DFT results

[RPBE//r²SCAN+rVV10] α-cristobalite SiO2(101) with 4.9 F per nm², ligand transfer F* + AlCl(CH3)2 → CH3* + AlFCl(CH3), which hands CH3 to a top Si atom (originally bonded to 3 O and 1 F), 1.63 nm² cell (remark: r2SCAN+rVV10 missed its lab check on barriers; a higher saddle may lie on the way): activation barrier relative to the adsorbed state = 0.97 eV, ETS − E_separated reactants = 1.13 eV, Ea,reverse relative to an intermediate = 1.55 eV, Ea,overall (largest rise from any state to a later one, incl. desorption) = 1.13 eV
[HSE06-D3(BJ)//r²SCAN+rVV10] H/Si(001)-(2×1), H-covered everywhere but the reaction site, reaction Cl* + H* → HCl(g) (recombinative desorption; both atoms leave one Si atom) with both atoms from the first of two neighbouring top atoms that aren't dimerised (SiH-Cl and GeH-H), periodic surface cell, 2.36 nm² (remark: r2SCAN+rVV10 missed its lab check on barriers): forward activation energy = 2.69 eV, activation energy of the reverse reaction starting from the adsorbed products = 0.66 eV
[HSE06-D3(BJ)//r²SCAN+rVV10] AlF₃/α-AlF₃(011̄2) with one AlF₃ unit added, ligand transfer F* + AlCl(CH3)2 → CH3* + AlFCl(CH3), which hands CH3 to the added Al atom (originally bonded to 5 F; already with 2 CH3 in place of as many F), 1.92 nm^2 surface supercell (remark: r2SCAN+rVV10 missed its lab check on barriers; a higher saddle may lie on the way): activation barrier relative to the adsorbed state = 1.77 eV, ETS − E_separated reactants = -0.44 eV
[ωB97M-V//r²SCAN+rVV10] hydroxylated alpha-Al₂O₃ (0001) surface with 15.3 bridging OH groups per square nanometre, reaction O-H* + Ru(EtCp)(dmpd) → O-Ru(EtCp)* + Hdmpd (first ligand exchange; dmpd = 2,4-dimethylpentadienyl), periodic surface cell, 1.37 nm² (remark: r2SCAN+rVV10 missed its lab check on barriers; a higher saddle may lie on the way; a lower path may exist; the saddle covers only part of the step): activation barrier relative to the adsorbed state = 3.15 eV, ETS − E(separated reactants) = 2.01 eV, activation energy of the reverse reaction starting from the adsorbed products = 0.84 eV
[rev-vdW-DF2//r²SCAN+rVV10] bare TiN(100), reaction Ru(chd)(CO)3 → C9H7O3Ru* + H* (by C-H scission, on the surface's metal atoms; Ru(chd)(CO)3 = tricarbonyl(1,3-cyclohexadiene)ruthenium) at a full inhibitor layer of acetic acid (bound by AcOH → C2H3O2* + ½ H2; 5.6 per nm²), 1.78 nm² cell (remark: not checked against measurements; from a constrained structure, not a true saddle; its electronic state is in doubt): activation energy from the adsorbed state = 4.09 eV
[r²SCAN+rVV10] hydrogenated amorphous SiC with 42 atomic percent hydrogen (simulated as Si₄₀C₄₄H₆₀), reaction Si-CH3 + NH3 → Si-NH2 + CH4 of one molecule with one Si-CH3 bond, for the bond with the lowest-energy transition state found (remark: barely checked against measurements; the glass is a bond-switching model; probably about 0.2 eV too low, to judge by coupled cluster on molecules): energy barrier relative to the most stable pre-reaction complex at the bond = 1.98 eV
[r²SCAN+rVV10] pristine Pt(111) surface, etch step NF3(g) → F (on 1 Pt) + NF2 (on 1 Pt) (NF3 breaking its N-F bond), 1.07 nm^2 surface supercell (remark: not checked against measurements; its electronic state is in doubt): activation barrier relative to the adsorbed state = 0.26 eV, ETS − E_separated reactants = -0.07 eV, reverse barrier = 1.53 eV, effective barrier, defined as the largest rise from any state to a later state = 0.26 eV
[HSE06-D3(BJ)//r²SCAN+rVV10] otherwise clean 2×1 surface of fully strained Si₀.₅Ge₀.₅(001) on Si, in-plane strain −2.0%, reaction SiH3* → SiH2* + H* (decomposition of an adsorbed fragment; the group's H moves to a surface Si atom that is three or more bonds from its site, and its Si atom bonds to a surface Ge atom that is two bonds from its site) at the two atoms of one dimer (Si-SiH3 and Si-H), periodic surface cell, 2.36 nm² (remark: r2SCAN+rVV10 missed its lab check on barriers; a spin crossing wasn't calculated; a state with two lone dangling bonds may have a lower, spin-polarized form; a structure isn't fully relaxed; one random arrangement of the alloy; the reference surface relaxed to a lower form): forward activation energy = 1.12 eV, reverse barrier = 1.26 eV
[r²SCAN+rVV10] H-covered Ge(110) surface, apart from the reacting sites, reaction Ga(CH3)3(g) → Ga(CH3)2* + CH3* (dissociative adsorption) at two bonded surface atoms (bare Ge and bare Ge), periodic surface cell, 1.36 nm² (remark: this method missed its lab check on barriers; no saddle was found; the barrier from the intact adsorbed state is unknown): Ea from the start of the path = 0.00 eV
[RPBE//r²SCAN+rVV10] amorphous HfO2 with 6.7 OH per nm², reaction O-Hf(NMe2)3* + H2O → O-Hf(NMe2)2(OH)* + HNMe2 (co-reactant's ligand exchange; following O-H* + Hf(NMe2)4 → O-Hf(NMe2)3* + HNMe2; the grafted Hf is bonded to one O and one OH of the surface), 1.19 nm² cell (remark: r2SCAN+rVV10 missed its lab check on barriers; a barrierless path may exist; one patch of a glass that a learned potential made; the barrier may be largely the molecule's release from another site): activation barrier relative to the adsorbed state = -0.12 eV, ETS − E(separated reactants) = -0.33 eV, activation energy of the reverse reaction starting from the adsorbed products = 0.55 eV, Ea,overall incl. desorption (largest energy increase from any state to a later one) = 0.00 eV
[rev-vdW-DF2//r²SCAN+rVV10] a-Si₃N₄ slab terminated by NH₂ (4.3 nm⁻²) and NH (4.3 nm⁻²), reaction [C2H3O2]* + Ru(acac)3 → acac* + [C2H3O2]Ru(acac)2 (Ru(acac)3 = tris(acetylacetonato)ruthenium) at a full inhibitor layer of acetic acid (bound by AcOH + NH2* → C2H3O2* + NH3; 4.3 per nm²), simulation cell cross-section 1.16 nm² (remark: not checked against measurements; crowded by its periodic images; from a constrained structure, not a true saddle; its edge-sharing tetrahedra may be unusually reactive; one patch of a glass that a learned potential made; the slab has a lower form): activation energy from the adsorbed state = 4.24 eV
[RPBE//r²SCAN+rVV10] 4H-SiC(0001) with H on all other sites, reaction N2(g) → N2* (addition to dangling bonds; one N atom bonds to each site) at two neighbouring top atoms (bare Si and bare Si), periodic surface cell, 0.98 nm² (remark: r2SCAN+rVV10 missed its lab check on barriers; a spin crossing wasn't calculated; its electronic state is in doubt): activation barrier relative to the adsorbed state = 0.01 eV, ETS − E(separated reactants) = 0.26 eV, reverse barrier = 0.46 eV, energetic span of the reaction path (largest rise from any state to a later one) = 0.26 eV
[rev-vdW-DF2//r²SCAN+rVV10] a-Ta₂O₅ (4.7 OH/nm²), reaction HfCp(OMe)3 → Hf(C5H5)(OMe)2* + OMe* (HfCp(OMe)3 = (cyclopentadienyl)trimethoxohafnium), simulation cell cross-section 1.27 nm² (remark: r2SCAN+rVV10 missed its lab check on barriers; crowded by its periodic images; includes a rearrangement of the surface; one patch of a glass that a learned potential made; the saddle may be that of another motion; the slab has a lower form): activation energy from the adsorbed state = 0.44 eV
[r²SCAN+rVV10] bare W(110), reaction Si2Cl6 → Si2Cl3* + Cl* + Cl* + Cl* (in which further bonds part too), 1.13 nm² cell (remark: this method missed its lab check on barriers; a lower, reacted state exists): activation energy from the adsorbed state = 0.12 eV
[RPBE//r²SCAN+rVV10] bare Ru(0001), reaction BuCHCH2 → C6H11* + H* (by C-H scission; BuCHCH2 = 1-hexene), 1.01 nm² cell (remark: r2SCAN+rVV10 missed its lab check on barriers): activation energy from the adsorbed state = 0.28 eV, energy of the transition state with respect to the separated reactants = 0.23 eV
[r²SCAN+rVV10] hydroxylated wurtzite ZnO(0001) (5.6 bridging OH nm⁻²), reaction O-H* + ZnEt2 → O-ZnEt* + C2H6 (first ligand exchange), periodic surface cell, 1.08 nm² (remark: this method missed its lab check on barriers; a barrierless path may exist; a higher saddle may lie on the way; the polar slab has an unscreened field): ΔE‡ (from an intermediate) = 1.17 eV, ETS − E(separated reactants) = -0.90 eV, activation energy of the reverse reaction starting from the adsorbed products = 1.01 eV
[rev-vdW-DF2//r²SCAN+rVV10] amorphous Si2N2O with 1.7 NH2, 3.4 OH and 3.4 NH per nm², reaction Ru(tmm)(CO)3 → Ru(tmm)(CO)2* + CO (Ru(tmm)(CO)3 = tricarbonyl(trimethylenemethane)ruthenium), 1.18 nm² cell (remark: r2SCAN+rVV10 missed its lab check on barriers; its edge-sharing tetrahedra may be unusually reactive; one patch of a glass that a learned potential made; the slab has a lower form): activation energy from the adsorbed state = 1.67 eV, energy of the transition state with respect to the separated reactants = 1.04 eV
[r²SCAN+rVV10] otherwise H-covered Si(001)-2×1, with one P atom in the nearest like top site that isn't bonded to the site, reaction Si2H6(g) → SiH3* + SiH3* (dissociative adsorption) at the two atoms of one dimer (bare Si and bare Si), no H on P, 2.36 nm² cell (remark: this method missed its lab check on barriers): activation barrier relative to the adsorbed state = 0.52 eV, ETS − E(separated reactants) = 0.05 eV, reverse barrier = 2.75 eV, energetic span of the reaction path (largest rise from any state to a later one) = 0.52 eV
[ωB97M-V//r²SCAN+rVV10] AlN(101̄0) fully covered by NH₂ on the top Al sites and H on the top N sites, one per site, reaction N-H* + AlCl3 → N-AlCl2* + HCl (first ligand exchange), periodic surface cell, 0.93 nm² (remark: r2SCAN+rVV10 missed its lab check on barriers): activation barrier relative to the adsorbed state = 0.79 eV, ETS − E(separated reactants) = -1.71 eV, activation energy of the reverse reaction starting from the adsorbed products = 0.45 eV, Ea,overall incl. desorption (largest energy increase from any state to a later one) = 1.44 eV